Simulation summary

Within HSE06//r²SCAN+rVV10, amorphous Si2N2O with 1.7 NH2, 3.4 OH and 3.4 NH per nm², after replacing 3.4 OH per nm² by Br (periodic surface cell, 1.18 nm² in area) (remark: one patch of a glass that a learned potential made; the starting surface has a lower form) is found to have a vacuum-level shift ΔE_vac from the unmodified surface, with the slab-interior potential as reference of 0.24 eV. wurtzite GaN with Ca on 12.5% of the cation sites and Ge on 12.5% of the cation sites (stress-free, one quasi-random Ga36Ca6Ge6N48 cell, uniform polarization reversal through the layered hexagonal structure) was studied in DFT (r2SCAN) (remark: the same calculation in r2SCAN+rVV10 missed its lab check; real films switch at far lower fields), where its homogeneous-switching coercive field from the path's steepest slope, forward equals 40.6 MV/cm and its backward-switching intrinsic Ec, from the steepest gradient of the energy–polarization path equals 40.3 MV/cm. A nearest-neighbor Hf(La)–Y(La) pair in hexagonal lanthanum sesquioxide (charge 0, spin 1/2, about C1 symmetry, nucleus: Y with 5 O at 2.22 to 2.43 Å, part of the defect, 3.58 Å from the atom with the most spin) was studied in PBEsol on HSE06 geometries (remark: the isotropic part lacks core polarization), where its isotropic part of the ⁸⁹Y hyperfine tensor equals -1.03 MHz and its Y-89 axial HFCC b (A∥ = a_iso + 2b) equals -1.20 MHz. A Si atom (bonded to N and 3 C) of intact adsorbed SiMe3(NMe2) on amorphous Ta2O5 with 4.7 OH groups/nm² (0.79 nm⁻² coverage) was studied in HSE06 ΔSCF on r²SCAN+rVV10 geometries (remark: not checked against measurements; one small patch, and a learned potential made the glass; the surface is metastable, as it has a lower form; at best metastable, as a reacted form is lower), where its Si 2p3/2 XPS chemical shift vs. Si bonded to N and 3 C in gas-phase DMATMS equals -0.59 eV. the surface reaction HCl_ads + O_ads → OH_ads + Cl_ads on Ni(111) was studied in r²SCAN+rVV10//rev-vdW-DF2 (remark: not checked against measurements), where its reaction energy relative to isolated adsorbed species, without coadsorbate interactions equals -1.93 eV. SiH2Cl adsorbed on Ni/Si-terminated NiSi(111) precovered with 1.9 (EtCp) per nm² (slab area 1.54 × 10⁻¹⁴ cm² per cell) was studied in rev-vdW-DF2 (remark: this method missed its lab check on clean surfaces), where its formation energy relative to SiH4(g), HCl(g) and H2(g) equals -1.81 eV. hexafluoroacetylacetone (enol) adsorbed on fluorinated bixbyite Y2O3(111), with 3.1 bridging F per nm² (molecular adsorbate, areal density 0.52 nm⁻²) was studied in r²SCAN+rVV10 (remark: at best metastable, as a reacted form is lower in r2SCAN+rVV10), where its adsorption-induced deformation energy of the surface equals 1.39 eV, its adsorbate preparation energy equals 2.26 eV, its interaction energy between the deformed adsorbate and the deformed surface equals -6.29 eV and its non-local dispersion part of the adsorption energy equals -0.64 eV. Within r²SCAN on r²SCAN+rVV10 geometries, a C atom (in C11H20O2; bonded to 2 C and O) of reacted 2,2,6,6-tetramethyl-3,5-heptanedione (enol) (inserted into a surface Si-N bond) on a-Si3N4 with 4.3 NH2 sites and 4.3 NH sites per nm² of surface (0.43 nm⁻² coverage) (remark: one small patch, and a learned potential made the glass; the surface is metastable, as it has a lower form; other products may be lower) is found to have a ground-state partial charge on C from Bader analysis of 0.44 e, a Bader charge on core-ionised C, counting the hole's positive charge of -0.62 e and a screening electrons gained by the adsorbate with the core hole (Bader count, which overstates charge transfer) of 0.20.